formula; symmetry; case; method; remark; substitution energy [eV]
Cd₂Zn₄SSe₅; #8; Hg substituting for Zn (site 4 of 4), site fraction 1/12; LDA; -; 1.1
TiOsRuSi; #216; B substituting for Si, site fraction 1/8; BEEF-vdW; -; 2.7
BiNbO₄; #2; Au substituting for Nb (site 1 of 2), site fraction 1/4; PBEsol; -; 10.5
Sr2CaRuO6; P21/c; Bi substituting for Ru, 1 in 4; LDA; doubtful: it includes the strain energy of another functional's geometry; 1.7